Calculated properties

[GGA-PBEsol] Al3NPAs (Imm2, no. 44) (remark: doubtful): hole eff. mass (directional harmonic avg.) = 0.315 m₀
[GGA-PBEsol] Fr2TlInI6 (Fm-3m, no. 225): incompressibility = 15 GPa
[r²SCAN] TlSiO3 (P-31m) (remark: doubtful: the gap is so narrow that the bands may be crossed or inverted): calculated band gap = 0.14 eV
[r2SCAN+D3(BJ)] ilmenite-type ZnSiO3 (R-3), at 10 GPa: min. optical phonon freq. at Γ (imag. as negative) = 168.6 1/cm, ⟨ε_∞⟩ = 3.482, orientationally averaged refractive index in the long-wavelength limit = 1.866, extraordinary minus ordinary refractive index = 0.015; vs experiment: ZnSiO3 (amorphous) at ambient pressure: refractive index = 1.65 (at 589 nm)
[r²SCAN] Zr8AgAuIn2 (C2/m, no. 12), biaxially strained by +3% in the (001) plane: largest Zr–ligand distance in the first coordination shell = 3.201 Å, strain component in the direction normal to (001) = -4.291 %
[GGA-PBEsol] HfNbO4 (I-4m2, no. 119): c-axis resistivity–mean free path product = 112.4 10⁻¹⁶ Ω m², shear modulus (VRH average) = 28.62 GPa, Hill-averaged Young's modulus = 81.49 GPa, second-order elastic constant C11 = 303.4 GPa, second-order elastic constant C12 = 191.3 GPa, second-order elastic constant C13 = 156.5 GPa
[HSE] NbV3CN3 (P3m1, no. 156), constrained to the NbW3CN3 lattice (remark: doubtful: the average over energy may be far from the value at the Fermi level itself, and can even change the other way): density of states within about 0.2 eV of the Fermi energy = 0.335 states/eV per atom
[GGA-PBEsol] ZrTiMo2N4 (Pmmm, no. 47): volume = 10.2 A^3/atom
[LDA] ScCoFeGe2 (I-4m2, no. 119), biaxially strained by -2.25% in the (001) plane: volume = 13.8 A^3/atom
[GGA-PBEsol] Zn2Sn2AsBi3 (C2): density of states within about 0.4 eV of the Fermi energy = 0.121 states/eV per atom, highest zone-center phonon frequency of the computed cell = 228.6 1/cm
[SG4] Pd2Pt3Ag4 (Fmm2, no. 42): density of states within about 0.4 eV of the Fermi energy = 0.780 states/eV per atom, Pd5Ag4–Pt5Ag4 mixing energy (I4/mmm endmembers as reference) = 3.991 meV per atom
[LDA] TaMo7 (Cmmm, no. 65): density of states within about 0.2 eV of the Fermi energy = 0.584 states/eV per atom
[r²SCAN] LiYSe2 (R-3m, no. 166), constrained to the LiYS2 lattice: calculated min. direct gap = 2.860 eV
[r2SCAN+SOC] Ti2CN (I41/amd, no. 141): volume = 9.8 A^3/atom
[GGA-PBEsol] TaNbMoP3 (R3, no. 146) (remark: without LO-TO splitting): highest Γ-point phonon frequency = 396 1/cm
[r2SCAN+SOC] ZrPb (Cmcm): volume = 24.7 A^3/atom